Calculated properties

At the hybrid DFT (HSE06) level, At1 O1 Sc1 in Pmmn, No. 59 shows a computed VBM–CBM gap of 2.4 eV. At the hybrid DFT (HSE06) level, LiCdInO3 in C2/c shows a computed VBM–CBM gap of 2.2 eV. At the hybrid DFT (HSE06) level, Be4 Se5 Zn1 in R3m, No. 160 shows a computed VBM–CBM gap of 3.0 eV. According to DFT (PBE), CaCd2N in P4/nmm has a computed VBM–CBM gap of 0.0 eV.